Calculated properties

Calculations on Ca<sub>2</sub>SeF<sub>2</sub> (I4/mmm, No. 139) with r2SCAN yield a volume per atom of 17.5 Å3/atom.